Calculated properties

Task: estimate the r2SCAN result for tetragonal YSc2Zr2 (P4/mbm).
Answer: yttrium 4d occupation number per atom 2.0, Y 4d-band center vs. E_F (occupied states) -1.28 eV, scandium 3d occupation number per atom 1.8, Sc 3d-band center vs. E_F (occupied states) -1.18 eV, zirconium 4d occupation number per atom 3.3 and Zr 4d-band center vs. E_F (occupied states) -1.26 eV

Task: estimate the r2SCAN result for tetragonal WPt6In (P4/mmm).
Answer: tungsten 5d occupation number per atom 4.7, W 5d-band center vs. E_F (occupied states) -4.20 eV, platinum 5d occupation number per atom 9.0, Pt 5d-band center vs. E_F (occupied states) -4.02 eV, indium 5s occupation number per atom 1.2 and In 5s-band center vs. E_F (occupied states) -6.98 eV

Task: estimate the r2SCAN result for Ni2Rh2Ir (R-3m).
Answer: nickel 3d occupation number per atom 8.7, Ni 3d-band center vs. E_F (occupied states) -2.20 eV, rhodium 4d occupation number per atom 8.2, Rh 4d-band center vs. E_F (occupied states) -3.18 eV, iridium 5d occupation number per atom 7.8 and Ir 5d-band center vs. E_F (occupied states) -3.93 eV

Q: What does r2SCAN+U+rVV10 give for monoclinic (NH4)3Fe(PO3F)2F2 (P21/m)?
A: The nitrogen 2p occupation number per atom is 4.2, the barycentre of the filled part of the N 2p band referenced to the valence band edge E_v is -6.95 eV, the hydrogen 1s occupation number per atom is 0.4, the barycentre of the filled part of the H 1s band referenced to the valence band edge E_v is -7.06 eV, the iron 3d occupation number per atom is 5.5 and the barycentre of the filled part of the Fe 3d band referenced to the valence band edge E_v is -5.63 eV.

Task: estimate the r2SCAN+U result for Sr4LaTi5O15 (C2/m).
Answer: oxygen 2p occupation number per atom 5.0 and O 2p-band center vs. E_F (occupied states) -5.23 eV

Task: estimate the r2SCAN result for orthorhombic YMnGa2 (Cmcm).
Answer: yttrium 4d occupation number per atom 2.2, Y 4d-band center vs. E_F (occupied states) -2.29 eV, manganese 3d occupation number per atom 5.5, Mn 3d-band center vs. E_F (occupied states) -3.10 eV, gallium 4s occupation number per atom 1.1 and Ga 4s-band center vs. E_F (occupied states) -6.70 eV

Task: estimate the r2SCAN+U result for tetragonal BaU4O10 (I4/mmm).
Answer: oxygen 2p occupation number per atom 4.7 and O 2p-band center vs. E_F (occupied states) -4.19 eV

Q: What does r2SCAN give for triclinic VO2F (P1)?
A: The vanadium 3d occupation number per atom is 2.8, the barycentre of the filled part of the V 3d band referenced to the valence band edge E_v is -3.68 eV, the oxygen 2p occupation number per atom is 4.6, the barycentre of the filled part of the O 2p band referenced to the valence band edge E_v is -2.54 eV, the fluorine 2p occupation number per atom is 5.5 and the barycentre of the filled part of the F 2p band referenced to the valence band edge E_v is -4.23 eV.

Q: What does r2SCAN give for KAc2TaO6 (C2/m)?
A: The tantalum 5d occupation number per atom is 2.4, the barycentre of the filled part of the Ta 5d band referenced to the valence band edge E_v is -3.11 eV, the oxygen 2p occupation number per atom is 4.9 and the barycentre of the filled part of the O 2p band referenced to the valence band edge E_v is -1.68 eV.

Task: estimate the r2SCAN result for monoclinic Lu2O2(SO4) (C2/c).
Answer: lutetium 5d occupation number per atom 1.2, barycentre of the filled part of the Lu 5d band referenced to the valence band edge E_v -2.77 eV, lutetium 4f occupation number per atom 14, barycentre of the filled part of the Lu 4f band referenced to the valence band edge E_v -1.94 eV, sulfur 3p occupation number per atom 1.2 and barycentre of the filled part of the S 3p band referenced to the valence band edge E_v -7.26 eV

Q: What does r2SCAN+rVV10 give for orthorhombic RbLa2CuSe4 (Cmcm)?
A: The rubidium 4p occupation number per atom is 6.0, the barycentre of the filled part of the Rb 4p band referenced to the valence band edge E_v is -10.68 eV, the lanthanum 5d occupation number per atom is 1.8, the lanthanum 4f occupation number per atom is 0.2, the barycentre of the filled part of the La 4f band referenced to the valence band edge E_v is -1.47 eV and the copper 3d occupation number per atom is 9.8.

Q: What does r2SCAN+rVV10 give for orthorhombic Cs2MgS2 (Ibam)?
A: The cesium 5p occupation number per atom is 6.0, the barycentre of the filled part of the Cs 5p band referenced to the valence band edge E_v is -8.10 eV, the sulfur 3p occupation number per atom is 5.4 and the barycentre of the filled part of the S 3p band referenced to the valence band edge E_v is -1.03 eV.